{"formula": "Nd4O5Se(01-11) slab", "sg": "P-3m1", "xc": "r2SCAN+rVV10", "E_surf [J/m²]": 1.11}
{"formula": "Ta-W compound Ta8W", "sg": "I4/mmm", "xc": "DFT (r2SCAN)", "formation enthalpy [eV per atom]": -0.02}
{"formula": "copper cobalt gold oxide (CuCo2AuO4)", "sg": "P-6m2", "case": "temperature: 300", "xc": "r2SCAN+U", "lattice thermal conductivity along the most conductive direction at 300 K (BTE, r2SCAN+U) [W m⁻¹ K⁻¹]": 80.46, "average lattice thermal conductivity of the isotopically pure crystal at 300 K (BTE, r2SCAN+U) [W m⁻¹ K⁻¹]": 66.26, "relative weight of four-phonon processes in the scattering of heat-conducting phonons at 300 K (r2SCAN+U Boltzmann transport) [%]": 7.8, "Λ50 (r2SCAN+U phonon BTE, 300 K) [nm]": 83.5, "r2SCAN+U phonon thermal conductivity in the a direction at 300 K from Boltzmann transport theory [W m⁻¹ K⁻¹]": 80.46, "b-axis κL at 300 K from the phonon BTE with r2SCAN+U [W m⁻¹ K⁻¹]": 80.46}
{"formula": "actinium oxide (Ac2O3)", "sg": "C2/m", "case": "(100) slab", "xc": "DFT-PBEsol", "E_surf [J/m²]": 0.80}
{"formula": "MgSi2O5", "sg": "P-1", "xc": "DFT (r2SCAN)", "formation enthalpy [eV per atom]": -3.01}
{"formula": "thallium mercury chloride (TlHg2Cl5)", "sg": "P21/m", "case": "(100) slab", "xc": "r2SCAN+rVV10", "E_surf [J/m²]": 0.16}
{"formula": "barium silver oxide (BaAg2O2)", "sg": "I41/amd", "case": "carriers: electrons", "xc": "PBEsol, with HSE06's band energies", "electron mobility along the highest-mobility axis (full matrix elements) [cm²/(V s)]": 27, "μn in the basal plane of a hexagonal, trigonal or tetragonal structure [cm²/(V s)]": 8, "mobility of electrons parallel to the crystallographic c axis [cm²/(V s)]": 27, "weighted electron mobility μ(m*_DOS/me)^(3/2) [cm²/(V s)]": 21, "electron momentum relaxation time [fs]": 7, "magnitude of the thermoelectric power α for electron doping of 10¹⁸ cm⁻³ within that model [μV/K]": 500}
{"formula": "PH2F6B", "sg": "P1", "xc": "r2SCAN+rVV10", "magnetic moment per atom [μB/atom]": 0.00}
{"formula": "nickel cobalt telluride (NiCo2Te4)", "sg": "Fd-3m", "case": "spin-orbit: if heavy", "xc": "the Boltzmann equation for a metal (r2SCAN, scaled by Ziman's formula, with PBEsol's spin-orbit correction)", "electrical resistivity due to phonon scattering at 77 K in the Ziman approximation, using r2SCAN with any correction for spin-orbit interaction [uOhm cm]": 7.11}
{"formula": "Sr2PtInGaAs3", "sg": "P3m1", "case": "(0001) surface", "xc": "DFT (r2SCAN)", "E_surf [J/m²]": 0.83}
{"formula": "BeZnSi2N4", "sg": "P21", "xc": "hybrid DFT (HSE06)", "magnetic moment per atom [μB/atom]": 0.00}
{"formula": "lanthanum tungsten oxide (La2W3O12)", "sg": "C2/c", "case": "temperature: 300", "xc": "DFT (r2SCAN)", "four-phonon scattering fraction for heat-carrying modes at 300 K from the Boltzmann transport equation with r2SCAN [%]": 10.0, "phonon mean-free-path at a normalised accumulated thermal conductivity of 0.5 at 300 K (Peierls–Boltzmann equation, r²SCAN) [nm]": 16.9}
{"formula": "HfLu4Ge2O12", "sg": "C2/m", "case": "temperature: 300", "xc": "DFT (r2SCAN)", "lattice contribution to the thermal conductivity at 300 K, maximized over direction (Boltzmann equation, r2SCAN functional) [W m⁻¹ K⁻¹]": 14.08, "κL (avg., isotopically pure, 300 K, r2SCAN-BTE) [W m⁻¹ K⁻¹]": 12.98, "four-phonon scattering fraction for heat-carrying modes at 300 K from the Boltzmann transport equation with r2SCAN [%]": 3.1, "phonon mean-free-path at a normalised accumulated thermal conductivity of 0.5 at 300 K (Peierls–Boltzmann equation, r²SCAN) [nm]": 94.5, "lattice thermal conductivity κa at 300 K from r2SCAN BTE calculations [W m⁻¹ K⁻¹]": 12.66, "lattice thermal conductivity along the b axis at 300 K (BTE, r2SCAN) [W m⁻¹ K⁻¹]": 14.08}
{"formula": "W3O13P2", "sg": "P-62m", "xc": "r2SCAN+rVV10", "highest plasma frequency ωp in any direction [eV]": 4.82, "ratio of the highest to the intermediate plasma energy ħω_p": 14.6}
{"formula": "ZrGeO4", "sg": "I41/a", "case": "temperature: 300, mass of: Ge, mass: 28.1", "xc": "Boltzmann equation in r2SCAN, with Ge's mass set to 28.1", "relative coherence contribution to the lattice thermal conductivity at 300 K (BTE, r2SCAN, one element's mass changed) [%]": 3.07, "relative weight of four-phonon processes in the scattering of heat-conducting phonons at 300 K after changing the mass of one atomic species (r2SCAN Boltzmann transport) [%]": 2.0, "mean free path above which phonons carry half of the heat at 300 K (Boltzmann transport equation, r²SCAN, altered mass for one element) [nm]": 41.3, "r2SCAN phonon thermal conductivity in the a direction at 300 K from Boltzmann transport theory with one element's mass artificially altered [W m⁻¹ K⁻¹]": 13.84, "b-axis lattice thermal conductivity at 300 K (BTE, r2SCAN) with the atomic mass of one element changed [W m⁻¹ K⁻¹]": 13.84, "r²SCAN Boltzmann transport lattice thermal conductivity κ_lat along c at 300 K with an artificial mass for one element [W m⁻¹ K⁻¹]": 10.48}
{"formula": "potassium bismuth tantalum oxide (K8Bi3Ta5O24)", "sg": "Pm-3m", "xc": "DFT (r2SCAN)", "bulk elastic modulus [GPa]": 173}
{"formula": "ordered Ge0.9Si0.1", "sg": "R3m", "xc": "DFT (r2SCAN)", "formation enthalpy [eV per atom]": 0.00}
{"formula": "In4Te2S", "sg": "Pnnm", "case": "temperature: 600, bands: hse06, doping: 19", "xc": "Boltzmann transport in two models of scattering (r2SCAN's bands fitted to HSE06's, with spin-orbit coupling)", "two-signed S(600 K) [μV/K]": -73}
{"formula": "Ag3GeF7", "sg": "Cm", "xc": "PBEsol, with the gap widened to HSE06's", "high-frequency dielectric constant with the band gap corrected to the HSE06 value": 2.9, "static dielectric constant with the band gap corrected to the HSE06 value": 12.0}
{"formula": "ordered Hg0.25Cd0.75Sb0.75As0.5P0.75", "sg": "P1", "xc": "r2SCAN's bands fitted to HSE06's (with spin-orbit coupling)", "SOC-included HSE06 gap of the input bands [eV]": 0.55}
{"formula": "CuAg3Si2Te6", "sg": "P1", "case": "temperature: 300, bands: hse06, doping: 19", "xc": "Boltzmann transport with scattering in proportion to the density of states (r2SCAN's bands fitted to HSE06's, with spin-orbit coupling)", "thermopower at n = 10¹⁹ cm⁻³ and T = 300 K with a scattering rate proportional to the density of states [μV/K]": -31, "S (p = 10¹⁹ cm⁻³, T = 300 K, 1/τ ∝ DOS) [μV/K]": 118}
{"formula": "CsSb2Se4", "sg": "C2/m", "xc": "DFT (r2SCAN)", "volume [Å^3/atom]": 38.5}
{"formula": "thallium yttrium cadmium telluride (TlYCdTe3)", "sg": "Cmcm", "xc": "DFT (r2SCAN)", "formation enthalpy [eV per atom]": -0.99}
{"formula": "Be2CuBS4", "sg": "Pmc21", "xc": "hybrid DFT (HSE06)", "calculated electronic band gap [eV]": 3.73}
{"formula": "cesium gallium selenide (CsGa3Se5)", "sg": "P21/c", "xc": "r2SCAN+rVV10", "volume [Å^3/atom]": 29.4}
{"formula": "yttrium scandium gold antimonide (YSc2Au3Sb4)", "sg": "I-42d", "case": "temperature: 300", "xc": "r2SCAN+rVV10", "lattice contribution to the thermal conductivity at 300 K, maximized over direction (Boltzmann equation, r2SCAN functional) [W m⁻¹ K⁻¹]": 1.05, "κL (avg., isotopically pure, 300 K, r2SCAN-BTE) [W m⁻¹ K⁻¹]": 1.03, "four-phonon scattering fraction for heat-carrying modes at 300 K from the Boltzmann transport equation with r2SCAN [%]": 11.0, "phonon mean-free-path at a normalised accumulated thermal conductivity of 0.5 at 300 K (Peierls–Boltzmann equation, r²SCAN) [nm]": 44.7, "lattice thermal conductivity κa at 300 K from r2SCAN BTE calculations [W m⁻¹ K⁻¹]": 1.05, "lattice thermal conductivity along the b axis at 300 K (BTE, r2SCAN) [W m⁻¹ K⁻¹]": 1.05}
{"formula": "yttrium palladium selenide (YPd3Se4)", "sg": "Pm-3n", "xc": "DFT (r2SCAN)", "bulk elastic modulus [GPa]": 97}
{"formula": "strontium hafnium niobium oxide (Sr2HfNbO6)", "sg": "C2/m", "xc": "DFT (r2SCAN)", "remark": "the magnetic order is undecided", "largest atomic magnetic moment [μB]": 0.26, "magnetisation μ0M [T]": 0.00, "magnitude of the spin polarisation P at the Fermi energy [%]": 0.00, "magnetic energy difference ΔE = E_other − EFM (lowest-energy other order) [meV per magnetic atom]": -11.5}
{"formula": "Be2SiC2", "sg": "P63mc", "xc": "r2SCAN with the gap of HSE06, with independent particles", "max. principal optical refractive index extrapolated to zero photon energy": 2.97, "WDD single-effective-oscillator energy Eo [eV]": 6.0}
{"formula": "Li3Zr2TiRh3Sn2Ge", "sg": "I-4m2", "xc": "r2SCAN+rVV10", "bulk elastic modulus [GPa]": 143}
{"formula": "RbCs2AsTe3", "sg": "C2/c", "xc": "hybrid DFT (HSE06)", "calculated electronic band gap [eV]": 1.37}
{"formula": "Lu2ScO3", "sg": "Pmmn", "xc": "DFT (r2SCAN)", "formation enthalpy [eV per atom]": -3.09}